First-principles data

formula  space group  case  method  remark  direction-averaged in-plane stress σip (positive for tension) [GPa]
MoWO6  P4mm  +2.4% biaxial strain in the (110) plane, other dimensions held  CHGNet 0.3.0 (machine-learned potential)  -  7.909
tetragonal HfO2  -  ε_biax = +1.5% in the (001) plane  DFT (PBEsol)  -  8.807
Lu2Si2O7  C2/m  +3% biaxial strain in the (001) plane, other dimensions held  DFT (PBE)  -  9.157
Hf2GeSiO8  I-4  +1.6% biaxial strain in the (001) plane, other dimensions held  DFT (PBEsol)  -  9.523
GeSi5N8  Pm  +2% biaxial strain in the (001) plane  DFT (PBEsol)  -  8.353
MoW2O9  Cmmm, no. 65  ε_biax = -3% in the (010) plane  DFT (PBEsol)  -  -16.78
Ge2SiN4  P21/m, no. 11  ε_biax = -1.6% in the (010) plane  DFT (PBE)  -  -7.224
VTaSc2O8  I-4, no. 82  (001)-plane biaxial strain: +3%, cell clamped out of plane  r2SCAN meta-GGA  -  11.79
Al4YPr  F-43m, no. 216  ε_biax = -1% in the (001) plane  DFT (PBE)  -  -1.747
AlCuRbN2  P-4m2, no. 115  ε_biax = +0.5% in the (001) plane  DFT (PBE)  doubtful  0.697
V2STe2  P3m1  -2.4% biaxial strain in the (0001) plane  DFT (PBE)  -  -5.552
Ge2Si3  Cm  -3% biaxial strain in the (010) plane  DFT (PBEsol)  -  -5.742